With HSE06, we obtain for non-crystalline AsSe (atomic ratio As:Se = 60:40) (remark: a learned potential made the glass) a computed bandgap without tail states of 1.91 eV.
With HSE06, we obtain for non-crystalline AsSbSe (atomic ratio As:Sb:Se = 40:20:40) (remark: a learned potential made the glass) a computed bandgap without tail states of 1.81 eV.
Calculations on amorphous As29Se45.4S25.6 with HSE06 (remark: a learned potential made the glass) yield a computed bandgap without tail states of 2.28 eV.
Calculations on amorphous Ge18Si15S67 with HSE06 (remark: a learned potential made the glass) yield a computed bandgap without tail states of 3.29 eV.
Calculations on non-crystalline Ga–As–S (15 at.% Ga, 45 at.% As and 40 at.% S) with HSE06 (remark: a learned potential made the glass) yield a computed bandgap without tail states of 1.89 eV.
With r2SCAN+D3, we obtain for non-crystalline Ga–Ge–Sb–S (10 at.% Ga, 11.5 at.% Ge, 16 at.% Sb and 62.5 at.% S) (remark: a learned potential made the glass) a computed bandgap without tail states of 2.31 eV.
With HSE06, we obtain for non-crystalline Ge–As–S (29 at.% Ge, 24 at.% As and 47 at.% S) (remark: a learned potential made the glass) a computed bandgap without tail states of 2.29 eV.
With HSE06, we obtain for amorphous Ge18S82 (remark: a learned potential made the glass) a computed bandgap without tail states of 3.22 eV.
Calculations on non-crystalline Ga–Ge–S (14 at.% Ga, 32 at.% Ge and 54 at.% S) with HSE06 (remark: a learned potential made the glass) yield a computed bandgap without tail states of 2.55 eV.